First-principles data

transition-state theory on RPBE with rev-vdW-DF2's prefactor predicts that a single Ge adatom on clean RuAl(110) (remark: the same calculation in r2SCAN+rVV10 missed its lab check on barriers) has a rate per path of hopping in the second easiest direction (25 °C) of 0.0062 s⁻¹, a rate per path of hopping in the second easiest direction (100 °C) of 6.7 s⁻¹, a rate per path of hopping in the second easiest direction (250 °C) of 19000 s⁻¹ and a rate per path of hopping in the second easiest direction (400 °C) of 1.6e+06 s⁻¹.
transition-state theory on HSE06//r²SCAN+rVV10 with r²SCAN+rVV10's prefactor gives a single gold atom supported on bare m-ZrO2(-111) (remark: the same calculation in r2SCAN+rVV10 missed its lab check on barriers) a rate per path of hopping in the second easiest direction (25 °C) of 8.5e+06 s⁻¹, a rate per path of hopping in the second easiest direction (100 °C) of 1.1e+08 s⁻¹, a rate per path of hopping in the second easiest direction (250 °C) of 1.9e+09 s⁻¹ and a rate per path of hopping in the second easiest direction (400 °C) of 9.3e+09 s⁻¹.
transition-state theory on r²SCAN+rVV10 gives a single magnesium adatom on the bare NiSi(010) surface indexed in the Pnma setting with b as the smallest lattice parameter (remark: this method missed its lab check on barriers; probably depends on the cell's size; the thin slab distorts; the surface is metastable, as it has a lower form) a rate per path of hopping in the second easiest direction (25 °C) of 4e-06 s⁻¹, a rate per path of hopping in the second easiest direction (100 °C) of 0.018 s⁻¹, a rate per path of hopping in the second easiest direction (250 °C) of 270 s⁻¹ and a rate per path of hopping in the second easiest direction (400 °C) of 56000 s⁻¹.
transition-state theory on HSE06//r²SCAN+rVV10 with r²SCAN+rVV10's prefactor predicts that an isolated In atom on the clean (101) surface of anatase-phase TiO2 (remark: the same calculation in r2SCAN+rVV10 missed its lab check on barriers; the program warned about an electronic state) has a rate per path of hopping in the second easiest direction (25 °C) of 0.012 s⁻¹, a rate per path of hopping in the second easiest direction (100 °C) of 9.2 s⁻¹, a rate per path of hopping in the second easiest direction (250 °C) of 18000 s⁻¹ and a rate per path of hopping in the second easiest direction (400 °C) of 1.2e+06 s⁻¹.
transition-state theory on RPBE with r²SCAN+rVV10's prefactor gives a single Mn adatom on the Cu(110) surface (remark: the same calculation in r2SCAN+rVV10 missed its lab check on barriers) a rate per path of hopping in the second easiest direction (25 °C) of 9.6e-05 s⁻¹, a rate per path of hopping in the second easiest direction (100 °C) of 0.21 s⁻¹, a rate per path of hopping in the second easiest direction (250 °C) of 1300 s⁻¹ and a rate per path of hopping in the second easiest direction (400 °C) of 170000 s⁻¹.
transition-state theory on PBEsol with r²SCAN+rVV10's prefactor gives a single Re adatom on the W(100) surface (remark: the same calculation in r2SCAN+rVV10 missed its lab check on barriers) a rate per path of hopping in the second easiest direction (25 °C) of 2.4e-32 s⁻¹, a rate per path of hopping in the second easiest direction (100 °C) of 1.7e-23 s⁻¹, a rate per path of hopping in the second easiest direction (250 °C) of 2.2e-13 s⁻¹ and a rate per path of hopping in the second easiest direction (400 °C) of 8.7e-08 s⁻¹.
transition-state theory on rev-vdW-DF2 with r²SCAN+rVV10's prefactor gives a single Zn adatom on clean InAs(110) (remark: the same calculation in r2SCAN+rVV10 missed its lab check on barriers) a rate per path of hopping in the second easiest direction (25 °C) of 35000 s⁻¹, a rate per path of hopping in the second easiest direction (100 °C) of 2e+06 s⁻¹, a rate per path of hopping in the second easiest direction (250 °C) of 2.1e+08 s⁻¹ and a rate per path of hopping in the second easiest direction (400 °C) of 2.7e+09 s⁻¹.
transition-state theory on PBEsol with r²SCAN+rVV10's prefactor predicts that a single Zn adatom on bare InP(110) (remark: the same calculation in r2SCAN+rVV10 missed its lab check on barriers; the adatom is metastable, as it's lower once it enters or rearranges the surface) has a rate per path of hopping in the second easiest direction (25 °C) of 1.4 s⁻¹, a rate per path of hopping in the second easiest direction (100 °C) of 700 s⁻¹, a rate per path of hopping in the second easiest direction (250 °C) of 860000 s⁻¹ and a rate per path of hopping in the second easiest direction (400 °C) of 4.4e+07 s⁻¹.